Computed values

1. CuHg2GaSe4 (space group Aem2): PET-OMat-S (machine-learned potential) V/N 26.3 Å³/atom
2. Cu2MgGeS2Te2 (space group C2): SevenNet-l3i5 (machine-learned potential) V/N 24.1 Å³/atom
3. InGaPSb (space group P2221), +2% biaxial strain in the (001) plane: SG4 V/N 27.2 Å³/atom
4. Ge2H2Cl4 (space group P21/c): r2SCAN+rVV10 V/N 22.9 Å³/atom
5. Ca2Cu2AsSb (space group Ama2): r²SCAN V/N 21.7 Å³/atom
6. NbW2Ge2Si4 (space group Fmm2), -2.25% [010] uniaxial strain: PET-OMat-S (machine-learned potential) V/N 14.4 Å³/atom
7. InGa2B2Bi5 (space group R3m), +2.4% (0001) biaxial strain: r²SCAN V/N 29.7 Å³/atom
8. MgLa2CrO6 (space group R-3): mBEEF V/N 11.8 Å³/atom
9. HgZn3S3Te (space group P3m1): r²SCAN V/N 23.3 Å³/atom
10. TiCo7 (space group P-6m2): MACE-MPA-0 (machine-learned potential) V/N 11.3 Å³/atom
11. C10H9BrN2O (space group P-1): r2SCAN+D3(BJ) V/N 10.1 Å³/atom
12. Ca2MgO3 (space group Immm): rigid-ion Morse (force field) V/N 12.3 Å³/atom